crystal & space group & theory & remark & result \\
\hline
orthorhombic MoAg & #38 & DFT (PBEsol) & - & average volume per atom 16.1 Å3/atom \\
tetragonal LaAuZn$_{3}$ & #107 & HSE06 hybrid DFT & doubtful: it relaxed to a cell whose proportions differ from the given one's by over 8% & E$_{f}$ -0.47 eV/atom \\